DFT results

| Formula | Space group | Case | Method | Result |
|---|---|---|---|---|
| O2W | No. 136 | constrained to the CrO2 lattice | PBE | DOS within ~0.2 eV of EF 0.556 states/eV per atom |
| C3GeTa4 | No. 215 | uniaxial strain ε = +1.5% along [001] | PBE+SOC | DOS within ~0.2 eV of EF 0.384 states/eV per atom |
| rocksalt CGe | No. 225 | - | PBE+D3(BJ) | DOS within ~0.2 eV of EF 0.414 states/eV per atom; mean Fermi speed 6.857 10⁵ m/s |
| Ni2Pd3PtSi3 | No. 38 | - | LAK | DOS within ~0.2 eV of EF 0.202 states/eV per atom |